First-principles data

Crystal, System, Method, Remark, Isotropic ¹⁷⁷Hf hyperfine coupling a [MHz], Axial ¹⁷⁷Hf hyperfine coupling b (A∥ = a + 2b) [MHz]
m-HfO₂, "(V_O + Si_Hf) complex, charge +1, spin 1/2, on the O site with 3 Hf at a mean 2.08 Å, about C1 symmetry, nucleus: Hf with 6 O at 2.02 to 2.29 Å, 3.8 Å from the atom with the most spin", r²SCAN on HSE06 geometries, "hardly checked against measurements for such a metal; this charge is never the stable one; the orbital term is left out, and may be large; the isotropic part lacks core polarization", 239, 9.79